| formula | theory | shortest distance to an W atom at the most stable adsorption site [Å] | vertical distance above the outermost atom of the clean surface, at the minimum-energy site [Å] | Bader charge q in the most favorable site [e] | magnitude of the adatom's Hirshfeld magnetic moment (spin only) at the lowest-energy site [μ_B] |
|---|---|---|---|---|---|
| single W adatom on bare WC(0001), ending in W | r2SCAN+rVV10 | 2.52 | 1.89 | -0.18 | 0.00 |